{"compound": "beta-Ga2O3", "space_group": "C2/m", "system": "K on Ga's site, charge +1, spin 3/2, on the Ga site with 4 O at a mean 1.84 Å, about C1 symmetry, nucleus: Ga with 6 O at 1.88 to 2.11 Å, 5.07 Å from the atom with the most spin", "method": "r2SCAN on HSE06 geometries", "remark": "a lower, rearranged state exists", "quadrupole coupling eQVzz/h of ⁶⁹Ga [MHz]": -23.5, "net spin on the atom (in its Voronoi cell) [electrons]": -0.009}
{"compound": "wurtzite GaN", "space_group": "P63mc", "system": "Sn on Ga's site next to a vacancy of Ga, charge 0, spin 1, about Cs symmetry, nucleus: Ga with 4 N at 1.92 to 1.95 Å, 1.93 Å from the atom with the most spin, mean of 2 alike", "method": "DD-PBE0 on HSE06 geometries", "quadrupole coupling eQVzz/h of ⁶⁹Ga [MHz]": 9.98, "net spin on the atom (in its Voronoi cell) [electrons]": -0.002}